{"compound": "Ti adatom on Ir(111)", "method": "PBEsol", "remark": "the same calculation in r2SCAN+rVV10 missed its lab check on barriers", "Ea for hopping along the fast-diffusion direction [eV]": 0.425}
{"compound": "isolated neutral Na–Tl atom pair", "system": "lowest state found, classical two-body scattering using the repulsive portion of V(R), COM collision energy", "method": "scalar-relativistic Hartree-Fock", "remark": "not checked against measurements", "MTCS at 100 eV [Å²]": 3.97, "MTCS at 300 eV [Å²]": 2.38, "MTCS at 1000 eV [Å²]": 1.21, "MTCS at 3000 eV [Å²]": 0.600}
{"compound": "an isolated pair of neutral H and Rb atoms", "system": "lowest electronic state found, spin-unrestricted", "method": "scalar-relativistic r²SCAN", "net number of unpaired spins at a separation of 0.25 Å": 0.00, "net number of unpaired spins at a separation of 0.3 Å": 0.00, "net number of unpaired spins at a separation of 0.35 Å": 0.00, "net number of unpaired spins at a separation of 0.4 Å": 0.00, "net number of unpaired spins at a separation of 0.45 Å": 0.00, "net number of unpaired spins at a separation of 0.5 Å": 0.00}
{"compound": "alpha-quartz SiO2", "space_group": "P3_221", "system": "arsenic-for-silicon substitution neighboring a hydrogen interstitial defect, overall spin moment 1 μB when the defect charge is -1, 0 μB when it is -2, metastable arrangement when it is -2", "method": "DD-r²SCAN", "remark": "it has rearranged away from the named sites; one charge is never the lowest (negative U); the pair isn't bound at some charges; such values missed their lab check", "optical ionization energy (vertical) for electron detrapping from charge -2 [eV]": 2.38, "classical (Franck-Condon) emission energy for radiative hole capture at charge -2 [eV]": 8.20}
{"compound": "H-terminated Si(110) (apart from the reaction site)", "system": "band of the Si-H stretch of SiH bonded to Si (one mode per cell) at the reacting site after the step Si2H5* → SiH* + SiH4(g) (at two bonded surface atoms (Si-Si2H5 and Si-H)), 1.3 nm² per periodic cell", "method": "r²SCAN+rVV10", "remark": "not checked against measurements; this method's intensities are noisy on Si and Ge, and weak ones by twofold or more; the product may have lower forms", "IIR per cell (E ⊥ surface) [km/mol]": 3.2}
{"compound": "O vacancy with added H and OH near the interface of amorphous SiO2 on amorphous InGaZnO4 (model 2)", "system": "z = 1.7 Å into amorphous SiO2, with z = 0 at interface 1", "method": "r²SCAN", "remark": "one site in one model; includes a wider rearrangement of the stack; a lower structure may be missing; not checked against measurements", "energy of the passivating reaction with atom exchange against H2 and O2 molecules (negative when exothermic), Fermi level mid-gap in amorphous InGaZnO4 [eV]": -4.16, "passivation reaction energy (negative if exothermic) from H2O (Fermi level at mid-gap of amorphous InGaZnO4) [eV]": -1.67}
{"compound": "gaseous SeOCl", "system": "name: chlorooxoselenium", "method": "r²SCAN-D4//ωB97X-D3(BJ)", "remark": "this method's mean absolute error is over its lab check's limit; a ground state's spin is unsure", "adiabatic electron affinity EA_ad [eV]": 2.08}
{"compound": "a-InGaO (In:Ga = 2:1)", "system": "In atom (neighbours O at 2.17, 2.23, 2.23, 2.25 and 2.29 Å; H at 1.86 Å; nearest metal In at 3.19 Å; 1.86 Å from the defect) at an O vacancy holding two H (charge 0; as two H on metals; the missing O was bonded to 4 In; nearest metals In at 2.1 Å, In at 2.2 Å, In at 2.6 Å, In at 2.6 Å and In at 3.5 Å)", "method": "HSE06 ΔSCF on r²SCAN geometries", "remark": "not checked against measurements; a learned potential made the glass", "In 3d binding energy relative to the average for indium in the defect-free film [eV]": 0.16}
{"compound": "bare tungsten(110)", "system": "reaction Hf(NMe2)4 → Hf(NMe2)3* + NMe2* (Hf(NMe2)4 = tetrakis(dimethylamido)hafnium) at a full inhibitor layer of p-toluidine (bound by toluidine → C7H8N* + ½ H2; 2.0 per nm²), A = 1.48 nm², P = 10 Pa", "method": "transition-state theory on optB88-vdW//r²SCAN+rVV10", "remark": "not checked against measurements; an unconfirmed saddle; the inhibitors move aside, over an unknown barrier; with estimated vibrations", "log10(k/s⁻¹) from the adsorbed state at 250 °C": -12.3}
{"compound": "a-Ta2O5 with a surface OH coverage of 4.7 per nm²", "system": "MoO2Cl2 adsorbed on a full inhibitor layer of bis(dimethylamino)dimethylsilane (bound by SiMe2(NMe2)2 + H* → SiC4H12N* + C2H7N; 3.1 per nm²), A = 1.27 nm², P = 10 Pa", "method": "transition-state theory on r²SCAN+rVV10", "remark": "not checked against measurements; one patch of a glass that a learned potential made; the slab has a lower form; with estimated vibrations", "log10 θ_mol,eq (fractional, non-reactive) at 400 °C": -7.2}
{"compound": "rutile TiO2 with 1 Zr for Ti in 8 formula units", "system": "(110) film at 0% biaxial strain, space group C2/m, the ideal rutile cell's axes a ≤ b", "method": "LDA", "remark": "the same calculation in r2SCAN+rVV10 missed its lab check; for one orientation of the dopants; r2SCAN+rVV10 missed a lab check of how strain shifts anatase's soft mode; undoped rutile TiO2 comes out much too soft", "polar soft-mode frequency ωSM along a [cm^-1]": 51, "soft phonon frequency for polarization along b [cm^-1]": 51, "frequency of the c-polarised soft phonon [cm^-1]": 86, "fraction of the a-axis ionic permittivity due to the soft mode": 0.30, "relative contribution of the soft mode to the lattice dielectric constant along b": 0.30, "Δε_soft/ε_ion along c": 0.51}
{"compound": "gaseous Mg(NEt2)(OH)", "system": "name: (diethylamido)(hydroxo)magnesium", "method": "ωB97M-V//ωB97X-D3(BJ)", "Mg 3s character of the excess-electron orbital in the relaxed anion [%]": 53, "proportion of the additional electron's orbital in the relaxed negative ion not described by the free atoms' occupied shells [%]": 35, "root-mean-square radius of the excess electron's orbital at the optimized anion geometry [Å]": 2.7}
{"compound": "GaF3(01-12) at its fivefold site", "system": "ligand transfer F* + SiCl2(CH3)2 → Cl* + SiFCl(CH3)2, which hands Cl to a top Ga atom (originally bonded to 5 F), 2.01 nm² cell", "method": "HSE06-D3(BJ)//r²SCAN+rVV10", "remark": "r2SCAN+rVV10 missed its lab check on barriers; the ligand ends on another atom", "effective barrier including desorption, defined as the largest rise from any state to a later state [eV]": 0.74}
{"compound": "gas-phase reaction Rh(CO)3 → Rh(CO)2 + CO", "method": "PBE0-D3(BJ)", "remark": "not checked against measurements", "BDE at 298 K [kJ/mol]": 142.3, "reaction entropy at 298 K and 1 bar [J/(mol K)]": 144}
{"compound": "a-GaZnO (Ga:Zn = 1:2)", "system": "Zn atom (with a share of the trapped electrons; neighbours O at 1.95, 1.99 and 2.17 Å; nearest metal Zn at 2.49 Å; 1.84 Å from the defect) at an O vacancy (charge 0; the missing O was bonded to 4 Zn; nearest metals Zn at 1.5 Å, Zn at 1.5 Å, Zn at 1.8 Å, Ga at 2.9 Å and Zn at 3.0 Å)", "method": "LAK ΔSCF on r²SCAN geometries", "remark": "not checked against measurements; a learned potential made the glass", "Zn 2p binding energy relative to the average for zinc in the defect-free film [eV]": -0.39}
{"compound": "clean β-Ga2O3(010) surface", "system": "surface Ga atom (bonded to 3 O, and to C of the adsorbate; 0.1 Å below the adsorbate-free surface's top heavy atom) beside reacted hexafluoroacetylacetone (enol) (split into C5HF6O2 (on Ga and O) and H (on O)), coverage = 0.73/nm2", "method": "r²SCAN ΔSCF on r²SCAN+rVV10 geometries", "remark": "its lab check passed, but had no case like this; the surface is metastable, as it has a lower form; its calibration, in a metal, may not carry over; other products may be lower", "Ga 2p3/2 BE (vs. E_vac of the adsorbate-free surface, one-point calibration to experiment) [eV]": 1123.42}
{"compound": "gas-phase reaction YCl2(OH) → YCl2 + OH", "method": "a collision-limit estimate on ωB97M-V//PBE0-D3(BJ)", "remark": "not checked against measurements", "upper-bound log10 k(p→∞) at 200 °C, with k in s⁻¹": -42.7, "upper-bound log10 k(p→∞) at 300 °C, with k in s⁻¹": -32.2, "upper-bound log10 k(p→∞) at 400 °C, with k in s⁻¹": -24.9}
{"compound": "Ge(100)-(2×1), with one OH and one H on each dimer, and every OH on the same side of the row", "system": "band of the O-H stretch of OH bonded to Ge and Hf (one mode per cell) at the reacting site after the step O-H* + HfCl4 → O-HfCl3* + HCl, 1.3 nm² cell", "method": "PBEsol", "remark": "the product may have lower forms", "mean internuclear distance r of the bonds taking part in the stretch [Å]": 0.987}
{"compound": "gas-phase reaction [GaH2(NEt2)]2 → 2 GaH2(NEt2)", "method": "a collision-limit estimate on ωB97M(2)//PBE0-D3(BJ)", "remark": "not checked against measurements", "upper-bound log10 k(p→∞) at 200 °C, with k in s⁻¹": -0.7, "upper-bound log10 k(p→∞) at 300 °C, with k in s⁻¹": 3.0, "upper-bound log10 k(p→∞) at 400 °C, with k in s⁻¹": 5.6}
{"compound": "GaAl7N8", "space_group": "Cm", "system": "hafnium-for-aluminum substitution, chemically ordered alloy, 4b position with a first shell of 4 N at a mean radius of 1.89 Å, each μ fixed at its elemental-phase value", "method": "rev-vdW-DF2 with HSE06 band edges", "remark": "not checked against measurements", "defect formation energy E^f for a mid-gap Fermi level [eV]": 0.74, "q minimizing the formation energy E_f(q) at EF = Eg/2 above the VBM [e]": 1}
{"compound": "the gas-phase reaction Hf(CH3)2Cp2 + cyclo[NHSiH2NHSiH2] → Hf(cyclo[NSiH2NHSiH2])(CH3)Cp2 + CH4", "system": "second reactant: a molecular model of a silazane ring of two Si; surface modeled: silicon nitride", "method": "ωB97M-V//ωB97X-D3(BJ)", "Eckart tunneling correction factor for the highest transition state at 100 °C": 2.7, "Eckart tunneling correction factor for the highest transition state at 200 °C": 1.8, "Eckart tunneling correction factor for the highest transition state at 300 °C": 1.5, "Eckart tunneling correction factor for the highest transition state at 400 °C": 1.3}
{"compound": "an isolated pair of neutral Br and La atoms", "system": "lowest electronic state found, spin-unrestricted", "method": "scalar-relativistic r²SCAN", "net number of unpaired spins at a separation of 1.5 Å": 2, "net number of unpaired spins at a separation of 1.6 Å": 2, "net number of unpaired spins at a separation of 1.8 Å": 2, "net number of unpaired spins at a separation of 2 Å": 2, "net number of unpaired spins at a separation of 2.2 Å": 2, "net number of unpaired spins at a separation of 2.4 Å": 2}
{"compound": "amorphous Al2O3 with 7.2 OH per nm²", "system": "reaction W(CO)6 → W(CO)5* + CO at a full inhibitor layer of (dimethylamino)trimethylsilane (bound by SiMe3(NMe2) + H* → SiC3H9* + C2H7N; 2.7 per nm²), 1.11 nm² cell, gas at 10 Pa", "method": "transition-state theory on HSE06-D3(BJ)//r²SCAN+rVV10", "remark": "not checked against measurements; one patch of a glass that a learned potential made; the slab has a lower form; with estimated vibrations", "log10 of the net turnover frequency in s⁻¹ at 150 °C, neglecting competing reactions": -30.2, "log10 of the net turnover frequency in s⁻¹ at 250 °C, neglecting competing reactions": -24.6, "log10 of the net turnover frequency in s⁻¹ at 350 °C, neglecting competing reactions": -20.7}
{"compound": "MoF6* → MoF5* + F* on Mo(110) precovered with 10.7 NH/nm²", "system": "slab cell with a surface area of 1.12 nm²", "method": "optB88-vdW//rev-vdW-DF2", "remark": "the same calculation in rev-vdW-DF2 missed its lab check on clean surfaces' barriers; any barrier to entering the layer is left out; DFT didn't follow the whole path", "transition-state energy referenced to the vapor-phase reactant [eV]": -1.91}